DFT results

Within r2SCAN+SOC, monoclinic CsF₆HPt [C2, No. 5] is found to have a SOC-induced valence-band spin splitting of 40 meV and a CB spin splitting of 0.00 meV.
tetragonal AuBrORb₄ [I4mm, No. 107] was studied in r2SCAN+SOC, where its SOC-induced valence-band spin splitting equals 0.00 meV, its CB spin splitting equals 2 meV and its SOC-induced spin-splitting parameter α (conduction band) equals 0.13 eV Å.
orthorhombic Ca₃HLiP₂ [Pnma, No. 62] was studied in r2SCAN+SOC, where its SOC-induced valence-band spin splitting equals 0.00 meV, its VB spin-splitting coefficient α equals 0.00 eV Å, its CB spin splitting equals 0.00 meV and its SOC-induced spin-splitting parameter α (conduction band) equals 0.00 eV Å.
Within r2SCAN+SOC, orthorhombic Br₂ClNa₃ [Immm, No. 71] is found to have a SOC-induced valence-band spin splitting of 0.00 meV, a VB spin-splitting coefficient α of 0.00 eV Å, a CB spin splitting of 0.00 meV and a SOC-induced spin-splitting parameter α (conduction band) of 0.00 eV Å.
Within r2SCAN+SOC, orthorhombic B₂NbO₆Rb [Pmn2₁, No. 31] is found to have a SOC-induced valence-band spin splitting of 0.00 meV, a CB spin splitting of 6 meV and a SOC-induced spin-splitting parameter α (conduction band) of 0.09 eV Å.
Within r2SCAN+SOC, Tl3Y(PO4)2 [P-3m1] is found to have a SOC-induced valence-band spin splitting of 0.00 meV, a VB spin-splitting coefficient α of 0.00 eV Å, a CB spin splitting of 0.00 meV and a SOC-induced spin-splitting parameter α (conduction band) of 0.00 eV Å.
Within r2SCAN+SOC, Ba2P2Se6 [R-3] is found to have a SOC-induced valence-band spin splitting of 0.00 meV, a VB spin-splitting coefficient α of 0.00 eV Å, a CB spin splitting of 0.00 meV and a SOC-induced spin-splitting parameter α (conduction band) of 0.00 eV Å.
C12H14CuF3O2 [P-1] was studied in r2SCAN+SOC, where its SOC-induced valence-band spin splitting equals 0.00 meV, its VB spin-splitting coefficient α equals 0.00 eV Å, its CB spin splitting equals 0.00 meV and its SOC-induced spin-splitting parameter α (conduction band) equals 0.00 eV Å.
C10H16O4 [P-1] was studied in r2SCAN+SOC, where its SOC-induced valence-band spin splitting equals 0.00 meV, its VB spin-splitting coefficient α equals 0.00 eV Å, its CB spin splitting equals 0.00 meV and its SOC-induced spin-splitting parameter α (conduction band) equals 0.00 eV Å.
Within r2SCAN+SOC, rhombohedral CaCl₆In₂Mg [R3̄, No. 148] is found to have a SOC-induced valence-band spin splitting of 0.00 meV, a VB spin-splitting coefficient α of 0.00 eV Å, a CB spin splitting of 0.00 meV and a SOC-induced spin-splitting parameter α (conduction band) of 0.00 eV Å.
triclinic C₁₀H₈ClN₃O₂Zn [P1̄, No. 2] was studied in r2SCAN+SOC, where its SOC-induced valence-band spin splitting equals 0.00 meV, its VB spin-splitting coefficient α equals 0.00 eV Å, its CB spin splitting equals 0.00 meV and its SOC-induced spin-splitting parameter α (conduction band) equals 0.00 eV Å.
C10H6CaN4O4 [I41/amd] was studied in r2SCAN+SOC, where its SOC-induced valence-band spin splitting equals 0.00 meV, its VB spin-splitting coefficient α equals 0.00 eV Å, its CB spin splitting equals 0.00 meV and its SOC-induced spin-splitting parameter α (conduction band) equals 0.00 eV Å.
Within r2SCAN+SOC, monoclinic C₁₂H₂₀N₂O₂S [P2₁, No. 4] is found to have a SOC-induced valence-band spin splitting of 9 meV and a CB spin splitting of 0.00 meV.
Within r2SCAN+SOC, monoclinic C₁₄H₁₉NO₂ [P2₁, No. 4] is found to have a SOC-induced valence-band spin splitting of 1 meV and a CB spin splitting of 0.00 meV.
orthorhombic Br₃CsIn₂ [Pmc2₁, No. 26] was studied in r2SCAN+SOC, where its SOC-induced valence-band spin splitting equals 0.00 meV, its VB spin-splitting coefficient α equals 0.08 eV Å and its CB spin splitting equals 0.00 meV.
triclinic Ba₂O₉P₂Te [P1̄, No. 2] was studied in r2SCAN+SOC, where its SOC-induced valence-band spin splitting equals 0.00 meV, its VB spin-splitting coefficient α equals 0.00 eV Å, its CB spin splitting equals 0.00 meV and its SOC-induced spin-splitting parameter α (conduction band) equals 0.00 eV Å.